Calculated properties

Within GGA-PBEsol, MnAuCuAl intermetallic (F-43m) is found to have a lowest optical phonon at the zone centre (negative if imaginary) of 112.9 cm⁻¹.
The (010) surface of BaCuBiSe3 (P21/m) (8.3 Å film) was studied in HSEsol, where its calculated smallest direct gap equals 1.833 eV.
Within r2SCAN+D3(BJ), a sheet of VSnPtSe6 (Cm) (1 layer) (remark: doubtful) is found to have an electron affinity of 5.10 eV.
Within HSE, a neutral Sb vacancy in RbSbO2 (C2/c) (32-atom cell) is found to have a calculated widest gap near the Fermi level of 1.692 eV, a calculated gap between filled and empty levels of 1.692 eV, a net spin moment of the cell of 1 μB and a largest spin moment on one atom of 0.208 μB.
A 2D sheet of HfSHBr (R3m) (1 layer) was studied in GGA-PBEsol, where its hole mass (harmonic mean over directions) equals 0.552 m_e.
Within HISS, ordered Hg0.5Zn0.5S0.5Se0.5 (P2221) is found to have a calculated smallest direct gap of 1.528 eV.
Cs2TaF2Br4 (C2/m) was studied in HSE, where its calculated band gap equals 0.00 eV.
Within PBEsol+DMFT, neutral molybdenum on the aluminum site (Mo_{Al}) in MoNi6Al intermetallic (P4/mmm) (32-atom cell) is found to have a largest lasting moment of a d shell in the paramagnet of 0.391 μB and a largest instantaneous moment of a d shell of 1.811 μB.
Within HSE, Sc4SbS4 (C2/m) is found to have a calculated band gap of 0.00 eV.
A neutral Sc vacancy in ScCoP (Pnma) (24-atom cell) was studied in r²SCAN, where its mean outward shift of the defect site's first shell of neighbours equals -0.028 Å and its largest shift of a host atom equals 0.142 Å.
Within MS-PBEl, neutral gallium on the titanium site (Ga_{Ti}) in titanium gallium fluoride TiGaF5 (C2/c) (28-atom cell) is found to have a net spin moment of the cell of 1.001 μB and a largest spin moment on one atom of 0.461 μB.
Cadmium at the germanium position (Cd_{Ge}) in orthorhombic copper germanate (1 in 6) was studied in r²SCAN (remark: not the ground state), where its net spin moment of the cell equals 4 μB and its largest spin moment on one atom equals 0.690 μB.